DFT results

crystal & case & functional & remark & specific resistance of one spin channel alone (spin up) [fΩ m²] & specific resistance of one spin channel alone (spin down) [fΩ m²] \\
\hline
Co-doped Σ5 (210)[001] symmetric tilt grain boundary in fcc Rh & occupying Rh lattice sites, 1.24 solutes per nm² & LDA + Landauer transport & the same calculation in r2SCAN missed its lab check on pure metals' clean boundaries; what a magnetic solute adds depends strongly on the functional; may not be converged & 0.693 & 0.671 \\
Σ33 (714)[11-2] symmetric tilt grain boundary in CsCl-type RuAl & - & r²SCAN + Landauer transport & this method missed its lab check on pure metals' clean boundaries & 2.52 & 2.22 \\
CsCl-type NiAl bicrystal with Mn-for-Al substitution at its Σ5 (310)[001] symmetric tilt boundary & 1.29 solutes per nm² of boundary & LDA + Landauer transport & the same calculation in r2SCAN missed its lab check on pure metals' clean boundaries; what a magnetic solute adds depends strongly on the functional; may not be converged & 1.11 & 1.27 \\
Co solute at the Σ9 (114)[1-10] STGB in bcc W & occupying W lattice sites, 4.69 solutes per nm² & LDA + Landauer transport & the same calculation in r2SCAN missed its lab check on pure metals' clean boundaries; what a magnetic solute adds depends strongly on the functional; the functionals differ on the solute's moment; may not be converged; its magnetic state is unsure & 3.10 & 3.10 \\
Mn at the Σ27 (115)[1-10] symmetric tilt grain boundary in fcc Cu & occupying Cu lattice sites, 1.0 solutes per nm² & PBEsol + Landauer transport & the same calculation in r2SCAN missed its lab check on pure metals' clean boundaries; may depend on the cell's size; what a magnetic solute adds depends strongly on the functional; may not be converged; the boundary changed form in its last relaxation & 0.252 & 0.390 \\
Mn impurity at the hcp Ru (10-13)[1-210] symmetric tilt GB & occupying Ru lattice sites, 4.5 solutes per nm² & r²SCAN + Landauer transport & this method missed its lab check on pure metals' clean boundaries; the functionals differ widely on the added resistance; what a magnetic solute adds depends strongly on the functional; may not be converged & 0.885 & 1.09 \\
Mn at the symmetric Σ5 (210)[001] tilt GB in Mo (bcc) & occupying Mo lattice sites, 1.13 solutes per nm² & PBEsol + Landauer transport & the same calculation in r2SCAN missed its lab check on pure metals' clean boundaries; what a magnetic solute adds depends strongly on the functional; the functionals differ on the solute's moment; may not be converged & 1.77 & 1.75 \\
the Σ5 (310)[001] symmetric tilt grain boundary in bcc V & - & r²SCAN + Landauer transport & this method missed its lab check; may be that of a magnetically ordered state, which other functionals don't give; may not be converged; its magnetic state is unsure & 1.41 & 1.44 \\
[1-100] symmetric tilt grain boundary with boundary plane (11-27) in hcp Ti & - & PBEsol + Landauer transport & the same calculation in r2SCAN missed its lab check; a lower structure may exist; may depend on the cell's size; its magnetic state is unsure & 6.61 & 6.60 \\
Os$_{2}$Al$_{3}$-type Ru$_{2}$Al$_{3}$(110)/8 O atoms per nm²/Os$_{2}$Al$_{3}$-type Ru$_{2}$Al$_{3}$(110) junction & bottom layer named first, in-plane close-packed directions parallel & LDA + Landauer transport & the same calculation in r2SCAN missed its lab check on sharp joins of pure metals; an idealized interface; its magnetic state is unsure; a lower structure may exist & 11.9 & 11.9 \\
Mn substituting for Al at the (211) twin boundary in θ-CuAl2 & 2.71 solute atoms per nm² & LDA + Landauer transport & the same calculation in r2SCAN missed its lab check on pure metals' clean boundaries; may include another fault beside the boundary; what a magnetic solute adds depends strongly on the functional; may not be converged & 2.35 & 2.04 \\
Co at the Σ11 (113)[1-10] symmetric tilt grain boundary in fcc Ir & substituting for Ir, 1.17 solute atoms per nm² & PBEsol + Landauer transport & the same calculation in r2SCAN missed its lab check on pure metals' clean boundaries; what a magnetic solute adds depends strongly on the functional; may not be converged & 0.643 & 0.581 \\
Σ11 (113)[1-10] symmetric tilt grain boundary of CaF2-structured CoSi$_{2}$ with substitutional Co on Si sites & 2.13 solutes per nm² of boundary & LDA + Landauer transport & the same calculation in r2SCAN missed its lab check on pure metals' clean boundaries; what a magnetic solute adds depends strongly on the functional; the functionals differ on the solute's moment; may not be converged; its magnetic state is unsure & 2.97 & 2.97 \\
contact between two (110) faces of MoSi$_{2}$ in the C11b structure separated by 15.5 oxygen atoms per square nanometre & bottom layer named first, in-plane close-packed directions parallel & PBEsol + Landauer transport & the same calculation in r2SCAN missed its lab check on sharp joins of pure metals; an idealized interface; sensitive to the cell, as the crystal has few channels; its magnetic state is unsure; a lower structure may exist & 79.1 & 79.1 \\
hcp Ru(0001) / 7.2 F atoms per nm² / CsCl-type RuAl(110) junction & from bottom to top, 15:8 cell coincidence, strain no more than 2%, close-packed rows aligned & LDA + Landauer transport & the same calculation in r2SCAN missed its lab check on sharp joins of pure metals; an idealized interface; its magnetic state is unsure; a lower structure may exist & 3.73 & 3.73 \\
the B20 CoSi(001) / 7 atomic planes of Ta-terminated rock-salt TaN(111) / B20 CoSi(001) junction & listed from the bottom up, matched at 5:12:5 surface cells, strained by up to 2.7%, each crystal's close-packed rows turned from the last one's by 7° then 7° & r²SCAN + Landauer transport & this method missed its lab check on sharp joins of pure metals; an idealized interface; may not be converged; sensitive to the cell, as the crystal has few channels & 96.4 & 102 \\
Co substituting for Si at the (110) twin boundary in MnP-type NiSi & 1.47 solute atoms per nm² & PBEsol + Landauer transport & the same calculation in r2SCAN missed its lab check on pure metals' clean boundaries; the functionals differ widely on the added resistance; what a magnetic solute adds depends strongly on the functional; may not be converged & 2.53 & 3.14 \\
Rh(111)/CoSi(001) (fcc/B20) heterointerface & written bottom/top, 15:5 surface unit cells matched, mismatch strain up to 1.6%, each crystal twisted by 3° from the previous one (close-packed rows) & r²SCAN + Landauer transport & this method missed its lab check on sharp joins of pure metals; an idealized interface; sensitive to the cell, as the crystal has few channels & 35.8 & 58.0 \\
the (30-32) twin boundary in WC-type TaN & - & LDA + Landauer transport & the same calculation in r2SCAN missed its lab check on pure metals' clean boundaries; a lower structure may exist; sensitive to the cell, as the crystal has few channels; its magnetic state is unsure & 177 & 177 \\
fcc Ir(111) / ~10 Å melt-quenched Ti$_{2}$ON / fcc Ir(111) junction & lowest in energy of 3 small cells sampled, bottom-to-top listing, close-packed rows in parallel, both electrodes aligned & r²SCAN + Landauer transport & this method missed its lab check on sharp joins of pure metals; a learned potential made the glass & 12.0 & 16.7 \\